Within LAK on r2SCAN geometries, an O atom (neighbours Ga at 1.90 Å (which has 5 O), Zn at 2.16 Å (4 O), In at 2.16 Å (5 O), Zn at 2.17 Å (5 O); 2.49 Å from the defect) at an O vacancy (charge +2; the missing O was bonded to 3 In and 1 Ga; nearest metals In at 2.3 Å, In at 2.3 Å, Ga at 2.5 Å, In at 2.6 Å and In at 3.4 Å) in amorphous phase of In-Ga-Zn-O with 5:1:3 cation stoichiometry (remark: such values missed their lab check; a learned potential made the glass) is found to have a NQCC C_Q for ¹⁷O of 3.57 MHz and a quadrupolar asymmetry of 0.72. H-atom loss on electron ionization of gaseous CH2FCH2F (products: CH2FCHF⁺ + H + 2 e⁻) (parent molecule: 1,2-difluoroethane) was studied in ωB97M-V//ωB97X-D3(BJ), where its thermochemical reaction threshold ΔE(0 K) equals 12.58 eV. Within r2SCAN+rVV10, the reaction butanal → butanal* (bound by its C and its O) on amorphous HfO2 with 6.7 OH per nm² (1.19 nm² cell) (remark: this method missed its lab check on barriers; one patch of a glass that a learned potential made) is found to have an E_a from the adsorbed state of 0.37 eV and an E_TS relative to the separated reactants of -0.85 eV. Within r2SCAN+rVV10, the reaction O-H* + Mo(MeCp)(CO)2(NO) → O-Mo(CO)2(NO)* + MeCpH (Mo(MeCp)(CO)2(NO) = dicarbonyl(methylcyclopentadienyl)(nitrosyl)molybdenum) on TiN(111), with a full layer of O in the places of the next N, and H on one O in three (0.93 nm² cell) (remark: not checked against measurements; the gaseous product is hardly bound there) is found to have an energy of the adsorbed products relative to the separated reactants of -0.13 eV. Within scalar-relativistic CCSD(T), an isolated neutral Ag–Pb atom pair (lowest-energy state found, with respect to the isolated atoms) (remark: not checked against measurements; lacks spin-orbit coupling, which matters here) is found to have a pair potential V(r) at r = 2 Å of 2.530 eV, a pair potential V(r) at r = 2.2 Å of -0.189 eV and a pair potential V(r) at r = 2.4 Å of -1.257 eV. Sc-doped polar orthorhombic HfO2 (Pca2₁) with Sc on 12.5% of cation sites and charge-compensating vacancies on 3.12% of O sites ((111) film, +2% biaxial strain, one Hf28Sc4O62 SQS) was studied in r2SCAN+rVV10 (remark: not checked against measurements), where its a equals 5.244 Å, its unit-cell dimension along the b axis equals 5.061 Å and its lattice constant c equals 5.095 Å. Within CCSD(T)//ωB97X-D3(BJ), gaseous Sn(tBu) (name: (tert-butyl)tin) (remark: not checked against measurements) is found to have an ionization energy without geometry relaxation of 6.60 eV, an adiabatic IP of 6.55 eV, an EA_v of 0.99 eV, an AEA of 1.12 eV and a vertical electron detachment energy of the anion of 1.12 eV. Within rev-vdW-DF2, cyclo[CH(O)CHCHCHCH]* on Mo(110) is found to have a Bader net charge Q_ads of -1.53 e, an adsorbate-induced work function change, one adsorbate per 1.12 nm² of -0.59 eV and a highest harmonic vibrational frequency of the adsorbate of 3059 cm^-1. Within RPBE//rev-vdW-DF2, the loss of one H atom from adsorbed CH3CH(CH3)NC(CH3)O to the Cu(111) surface, leaving CH3C(CH3)NC(CH3)O* and H* (remark: not checked against measurements) is found to have an energy of reaction with all species adsorbed separately of 1.12 eV. Within harmonic transition-state theory on rev-vdW-DF2, the reaction Al(CH3CH(CH2)CH3)* + H* → Al* + CH3CH(CH3)CH3* on Al-terminated Al3Ta(110) (remark: this method missed its lab check on barriers) is found to have a log10 of the reverse rate constant in s⁻¹ at 300 °C, per site at unit coverages of -4.1. Within r2SCAN with HSE06 band edges, F in an interstitial position (F_i) in yttrium aluminum nitride YAl3N4 (space group Cm, no. 8) (alloy with ordered site occupancies) (remark: a lower state may be missing) is found to have an E_ZPL (electron capture, initial charge 0) of 2.33 eV, a reorganisation energy λ for electron capture by a centre of charge 0 of 0.88 eV, an average phonon energy ⟨ħω⟩ for electron trapping at a defect of charge 0 of 68 meV, a lower bound to the Huang-Rhys S factor for electron capture at a centre in charge state 0 of 13.0, a classical ΔE_b for nonradiative electron capture at charge 0 of 0.59 eV and a full width at half maximum of the emission band at 300 K for electron capture at charge 0 of 0.62 eV. Within HSE06, a P–H defect pair (P_Si–H_i) in β-silicon nitride (space group P63/m, no. 176) (lowest-energy configuration for each charge state) (remark: not checked against measurements) is found to have a change in defect formation energy at -1.5% volumetric strain under hydrostatic deformation, charge state 0 of 52 meV, a change in defect formation energy at +1.5% volumetric strain under hydrostatic deformation, charge state 0 of -62 meV, a formation energy at -2% (001) biaxial strain relative to the unstrained crystal, q = 0 of 337 meV, a formation energy at +2% (001) biaxial strain relative to the unstrained crystal, q = 0 of -418 meV, a formation enthalpy change of the defect in charge state 0 with uniaxial loading along [100] to -1% strain, preferred orientation of 26 meV and a formation enthalpy change of the defect in charge state 0 with uniaxial loading along [100] to +1% strain, preferred orientation of -64 meV. gaseous MoFCl3 (name: trichlorofluoromolybdenum) was studied in ωB97M-V//ωB97X-D3(BJ), where its contribution of molybdenum 4d atomic orbitals to the molecular orbital holding the excess electron in the relaxed anion equals 66 %, its contribution of chlorine 3p atomic orbitals to the molecular orbital holding the excess electron in the relaxed anion equals 26 % and its RMS radius of the excess-electron orbital in the relaxed anion equals 1.7 Å. The reaction Si2H6(g) → Si2H5* + H* (dissociative adsorption) at the two atoms of one dimer (bare Si and bare Si) on clean Si(001)-2×1 with one Sn atom just underneath the site (2.36 nm² supercell) was studied in r2SCAN+rVV10, where its zero-point correction to E_a from the adsorbed state equals -0.01 eV, its zero-point energy correction to the transition-state energy relative to the separated reactants equals 0.01 eV, its ΔZPE_ads before reaction equals 0.02 eV and its ΔZPE of reaction (separated reactants → product) equals 0.04 eV. gas-phase negative ion formation via e⁻ + SnOI → SnI + O⁻ was studied in CCSD(T)//ωB97X-D3(BJ) (remark: not checked against measurements), where its thermochemical reaction threshold ΔE(0 K) equals 1.93 eV. gaseous IrClBr3 (name: tribromochloroiridium) was studied in ωB97M-V//ωB97X-D3(BJ) (remark: not checked against measurements; a ground state's spin is unsure; spin-contaminated), where its ionization energy without geometry relaxation equals 9.33 eV and its EA_v equals 3.65 eV. Within scalar-relativistic r2SCAN, an isolated pair of neutral I and Re atoms (lowest electronic state found, relative to the separate atoms) (remark: not checked against measurements) is found to have a pair potential V(r) at r = 0.4 Å of 8527.8 eV, a pair potential V(r) at r = 0.45 Å of 5911.3 eV, a pair potential V(r) at r = 0.5 Å of 4238.0 eV, a pair potential V(r) at r = 0.6 Å of 2337.8 eV, a pair potential V(r) at r = 0.7 Å of 1344.9 eV and a pair potential V(r) at r = 0.8 Å of 798.2 eV. O interstitial in amorphous In2O3 (avg. over sites) was studied in DD-PBE0 (remark: a learned potential made the glass; not checked against measurements, and a related check on crystals missed), where its (2-/0) thermodynamic transition level below the conduction band edge equals 0.75 eV and its (2-/0) thermodynamic transition level above the valence band edge equals 1.85 eV. Within PBE0-D3(BJ), gaseous CoCp(cod) (cod: 1,5-cyclooctadiene) is found to have a shortest Co–C bond distance between the central atom and a ligand of 1.994 Å, a longest Co-C bond length, centre to ligand of 2.100 Å, a q(Co) of the central atom, IAO of 0.84 e and a central-atom Co charge from Bader charge analysis of 0.64 e. Within LAK on r2SCAN geometries, an O atom (bonded to 3 In and 1 Zn; 3.09 Å from the defect) at an O vacancy holding two H (charge +2; as one H on metal and a hydroxyl; the missing O was bonded to 2 In and 2 Zn; nearest metals In at 2.0 Å, Zn at 2.2 Å, In at 2.4 Å, Zn at 2.7 Å and Zn at 3.1 Å) in amorphous In-Ga-Zn oxide (In:Ga:Zn = 3:1:1) (remark: such values missed their lab check; a learned potential made the glass) is found to have a NQCC C_Q for ¹⁷O of 3.03 MHz. Within r2SCAN-D4//ωB97X-D3(BJ), the gas-phase ion-pair formation e⁻ + GaMe(OMe) → GaMe⁺ + OCH3⁻ + e⁻ (remark: not checked against measurements) is found to have a thermochemical reaction threshold ΔE(0 K) of 8.69 eV. the P21/c monoclinic phase of Hf0.5Zr0.5O2 with In dopants at 12.5% of cation sites and charge-neutralizing O vacancies at 3.12% of sites (relaxed lattice parameters and positions (zero stress), one Hf14Zr14In4O62 SQS, no configurational averaging) was studied in HSE06 (remark: not checked against measurements), where its tr(ε_∞)/3 equals 4.29. Within RPBE, P solute at the Σ9(114)[1-10] STGB in bcc W (solute coverage of one atom per 0.85 nm²) (remark: only its sign in r2SCAN was checked against measurements) is found to have a Rice-Wang strengthening energy per solute atom (positive = strengthening, negative = embrittling), solute left at its as-cleaved site of -1.17 eV. Within r2SCAN, a vacancy–H defect pair (V_O–H_i) in sinoite (disilicon dinitride oxide) (charge -2, C1 symmetry, atom: the defect's H, with 1 Si as neighbours) is found to have a largest wavenumber from the one-atom partial Hessian (rest of the lattice frozen) of 1801 cm^-1, a middle principal Einstein frequency of the atom with the rest of the lattice held fixed of 990 cm^-1 and an Einstein wavenumber along the softest principal axis (all other atoms fixed) of 781 cm^-1.